First-principles data

Q: What does HSE06 hybrid DFT give for SrMoWS6 (C2, No. 5) (remark: doubtful: it includes the strain energy of another functional's geometry)?
A: The energy of mixing from SrW2S6 and SrMo2S6 in the C2/m structure is -2.278 meV/atom.

Task: estimate the mBEEF result for Sr2Mo3WS12 (C2, No. 5) (remark: doubtful: it includes the strain energy of another functional's geometry).
Answer: energy of mixing from SrW2S6 and SrMo2S6 in the C2/m structure -1.638 meV/atom

Q: What does DFT (PBEsol) give for Sr2MoW3S12 (C2, No. 5)?
A: The energy of mixing from SrW2S6 and SrMo2S6 in the C2/m structure is -0.774 meV/atom.